Computed values

compound  space group  system  functional  remark  result  measured
amorphous Ga-Zn oxide (Ga:Zn = 1:2)  -  O atom (bonded to 4 Zn; 3.35 Å from the defect) at an O vacancy holding one H (charge +1; as H on metal; the missing O was bonded to 1 Ga and 3 Zn; nearest metals Ga at 1.8 Å, Zn at 1.9 Å, Zn at 2.4 Å, Zn at 3.0 Å and Zn at 3.2 Å)  LAK on r2SCAN geometries  such values missed their lab check; a learned potential made the glass  NQCC C_Q for ¹⁷O 3.33 MHz  -
B–O bond cleavage in B(OH)2-OB(OH)2 (a cluster model of B2O3) by F⁻ in aqueous solution  -  plus 3 explicit H2O, etchant conc. 1 M, proceeding associatively  PBE0-D3(BJ)/SMD//B3LYP-D4  this method missed its lab check; the change with temperature is unreliable  log10 of the pseudo-first-order Eyring rate constant per bond in s⁻¹ at 80 °C and 1 mol/L etchant 1.0  -
amorphous 2:1:3 indium-gallium-zinc oxide  -  O atom (bonded to 2 In and 2 Ga; 3.50 Å from the defect) at an O vacancy (charge 0; the missing O was bonded to 2 In, 1 Ga and 1 Zn; nearest metals In at 1.9 Å, In at 2.2 Å, Ga at 2.4 Å, Zn at 3.0 Å and Zn at 3.4 Å)  HSE06 on r2SCAN geometries  such values missed their lab check; a learned potential made the glass; includes a lasting rearrangement of the glass; the sign means little, as η is near 1  NQCC C_Q for ¹⁷O -1.57 MHz  -
W(110) (clean surface)  -  ordered monolayer of the alcohol C12H26O (R-OH → RO* + ½ H2, R = dodecyl), 4.04 × 10¹⁴ molecules/cm², 2 per cell  r2SCAN+rVV10 on rev-vdW-DF2 geometries  this kind of calculation missed its lab check; such changes were mostly too negative  ΔΦ -2.44 eV  -
orthorhombic Pca2₁ Hf0.5Zr0.5O2  -  in-plane cell vectors of the polar phase's (001) plane scaled by 0% biaxial strain, own orientation of lowest energy, one special quasi-random Hf16Zr16O64 cell  LDA  not checked against measurements  calculated E_gap 4.1 eV  -
otherwise clean Si(001)-2×1, with one C atom in the nearest like top site that isn't bonded to the site  -  reaction H* + H* → H2(g) (recombinative desorption) at neighbouring atoms of two dimers in one row (Si-H and Si-H), 2.36 nm² cell  r2SCAN+rVV10  not checked against measurements; a bare dimer is flat rather than buckled in some state; a state with two lone dangling bonds may have a lower, spin-polarized form; includes a rearrangement after desorption  E_des of the gaseous product -0.07 eV  -
Ge_Ga with added H near the a-Al2O3/a-InGaZnO4 interface  -  2.2 Å from interface 1 on the amorphous InGaZnO4 side  r2SCAN  one site in one model; includes a wider rearrangement of the stack; not checked against measurements  hydrogen binding energy with respect to interstitial H 4.7 Å into amorphous InGaZnO4 (positive = bound), Fermi level at the valence-band maximum of amorphous InGaZnO4 -0.22 eV; Eb (positive if bound) vs. interstitial H 4.7 Å into amorphous InGaZnO4, EF at mid-gap of amorphous InGaZnO4 -0.22 eV; Eb (positive if bound) vs. interstitial H 4.7 Å into amorphous InGaZnO4, EF at the conduction band minimum of amorphous InGaZnO4 -0.22 eV  -
the gas-phase dissociative electron attachment e⁻ + ReO2H → Re(O)H + O⁻  -  -  CCSD(T)//ωB97X-D3(BJ)  not checked against measurements; a ground state's spin is unsure  Eth (thermochemical, 0 K) 5.37 eV  -
gas-phase reaction SiH3(iBu) → SiH3 + iBu  -  -  PBE0-D3(BJ)  -  Si-C bond length to the leaving ligand in the reactant 1.878 Å; Σ(Wiberg-Mayer bond orders) to the leaving ligand 0.94; relaxed force constant of the dissociating bond 276 N/m; total Bader charge of the departing ligand in the reactant complex -0.67 e; non-ZPE-corrected dissociation energy to fragments in their unrelaxed geometries 396 kJ/mol  -
diamond cubic silicon  Fd-3m  point defect Te_Si, M_tot = 0 μ_B at q = +2, M_tot = 1 μ_B at q = +1  HISS  this method missed its lab check  (+2/+1) CTL above the VBM 1.01 eV; (+2/+1) CTL below the CBM 0.41 eV  Si (Fd-3m): defect level above the valence band = 0.73 eV (for Te, double donor, Te+/Te2+ (A-center), optical threshold, approximate, photo-ESR), defect level below the conduction band = 0.41 eV (for Te, double donor, singly ionized state, isolated substitutional)
Nb on W's site beside N on Se's site in free-standing monolayer 2H-WSe2  -  -  rev-vdW-DF2  not checked against measurements  formation energy when neutral (from bcc Nb, N2 gas, bcc W and solid Se) -0.02 eV  -
bare (111) face of copper  -  reaction RuO4 → RuO4* (between the inhibitors) at a full inhibitor layer of 1,2,4-triazole (bound by triazole → C2H2N3* + ½ H2; 5.4 per nm²), supercell area 1.48 nm², p_gas = 10 Pa  transition-state theory on r2SCAN+rVV10  not checked against measurements; a structure isn't fully relaxed; from a constrained structure, not a true saddle; the inhibitors move aside, over an unknown barrier; the top may be a constrained point on the way into the layer; with estimated vibrations  log10 of the back-reaction rate constant in s⁻¹ at 250 °C -7.7  -
amorphous SiO2 with 4.1 OH per nm²  -  reaction Ru(tmm)(CO)3 → Ru(tmm)(CO)2* + CO (Ru(tmm)(CO)3 = tricarbonyl(trimethylenemethane)ruthenium) at a full inhibitor layer of methanesulfonic acid (bound by MeSO3H + OH* → CH3SO3* + H2O; 3.4 per nm²), less one molecule per cell,, 1.45 nm² cell, gas at 10 Pa  transition-state theory on r2SCAN+rVV10  not checked against measurements; one patch of a glass that a learned potential made; the slab has a lower form; with estimated vibrations  Arrhenius activation energy at 250 °C, relative to the adsorbed state 1.98 eV; log10(ν / s⁻¹) of the reaction out of the adsorbed state at 250 °C 11.9; base-10 logarithm of the unimolecular rate constant from the adsorbed state in s⁻¹ at 250 °C -7.1; log10 of the probability of reaction per gas-surface collision at 250 °C -17.7  -
amorphous 10:1:1 indium-gallium-zinc oxide  -  O atom (bonded to 2 In and 1 Ga; 2.66 Å from the defect) at an O vacancy holding two H (charge 0; as two H on metals; the missing O was bonded to 2 In, 1 Ga and 1 Zn; nearest metals Ga at 2.2 Å, Zn at 2.2 Å, In at 2.2 Å, In at 2.3 Å and In at 3.6 Å)  HSE06 on r2SCAN geometries  such values missed their lab check; a learned potential made the glass  NQCC C_Q for ¹⁷O 5.65 MHz  -
OH-terminated amorphous HfO2 (6.7 OH nm⁻²)  -  reaction [C6H6N]* + Hf(MeCp)2Me2 → Me* + [C6H6N]Hf(MeCp)2Me (Hf(MeCp)2Me2 = dimethylbis(methylcyclopentadienyl)hafnium) at a full inhibitor layer of aniline (bound by aniline + OH* → C6H6N* + H2O; 4.2 per nm²), less one molecule per cell,, surface cell area 1.19 nm²  rev-vdW-DF2//r2SCAN+rVV10  not checked against measurements; one patch of a glass that a learned potential made  energy change of reaction from isolated reactants to adsorbed products -0.41 eV; energy of the separated products relative to the separated reactants 0.64 eV  -
low-density amorphous InGaZnO4 (4.75 g/cm³)  -  O atom (bonded to 2 In, 1 Ga and 1 Zn at 1.92 to 2.16 Å), pristine structure from quench run 5  r2SCAN with semicore states  such values missed their lab check; a learned potential made the glass  NQCC C_Q for ¹⁷O -1.76 MHz  -
5-layer stack of BN in Ab Bc Ca Bc Cb stacking  -  stacking sequence read from the bottom up, capital letters denote anions  LDA  not checked against measurements  lattice constant set equal to that of the freestanding monolayer 2.489 Å; out-of-plane potential difference (top minus bottom, in vacuum) 147.7 mV; out-of-plane polarization P_2D (positive upward) 1.308 pC/m  -
AlN(0001), with NH2 on three in four of the top Al atoms and NH3 on the rest, carrying the product of N-H* + Mo(NtBu)2(NMe2)2 → N-Mo(NtBu)2(NMe2)* + HNMe2  -  reaction Mo(NtBu)2(NMe2)* + H2 → MoH(NtBu)(NHtBu)(NMe2)*, surface cell area 1.00 nm²  r2SCAN+rVV10  the polar slab has an unscreened field; the precursor's own reaction is doubtful  dTS(H–N) of the bond formed in the reaction 1.32 Å; dTS(Mo–H) of the bond formed in the reaction 1.94 Å; transition-state distance of the cleaved H-H bond 1.06 Å; lower bound on the magnitude of the imaginary vibrational frequency at the transition state 1479 cm-1  -
wurtzite ZnO with uncompensated vacancies on 2.08% of the O sites  -  stress-free, Zn48O47 cell  PBEsol  not checked against measurements  unit-cell dimension a 3.219 Å; c lattice parameter 5.197 Å  -
gas-phase reaction Zr(NEtMe)4 + HF → ZrF(NEtMe)3 + HNEtMe  -  -  r2SCAN-D4//PBE0-D3(BJ)  not checked against measurements  reaction enthalpy at 298 K -134.3 kJ/mol  -
surface reaction CH2C(CH)CH2_ads → CH2CCH2_ads + CH_ads on tetragonal WSi2(112), Si termination  -  -  r2SCAN+rVV10//rev-vdW-DF2  not checked against measurements; the surface itself rearranges  reaction energy at infinite separation of the adsorbed species 0.16 eV  -
cubic MgIn3  Pm-3m  r2SCAN-relaxed structure  PBEsol + Boltzmann transport with a constant mean free path  the same calculation in r2SCAN missed its lab check; the mean Hall coefficient's sign depends on the scattering that is assumed  weak-field ordinary Hall coefficient at 295 K 0.307 ×10⁻¹⁰ m³/C  -
surface reaction MoF6* + Si* → MoF5* + SiF* on the Si-terminated Mo5Si3(110) surface  -  -  rev-vdW-DF2  this method puts whole depositions too far uphill  reaction energy at infinite separation of the adsorbed species -1.90 eV  -
clean (001) face of TiSi2 in the C54 structure  -  C atom (in C5H5Co; bonded to H, 2 C and Co; one of 5 alike) of reacted CoCp(CO)2 (split into C5H5Co (on Si and Ti), CO (on Ti) and CO (on Si and Ti)), adsorption density 0.64 nm⁻²  r2SCAN on r2SCAN+rVV10 geometries  the thin slab distorts; the surface is metastable, as it has a lower form; other products may be lower  initial-state Bader charge of C (no core hole) -0.08 e; Bader charge of C with the core hole (hole charge included) -1.23 e; screening electrons gained by the adsorbate with the core hole (Bader count, which overstates charge transfer) 0.82; initial-state ΔBE(C 1s) range across like atoms (max − min) 0.37 eV  -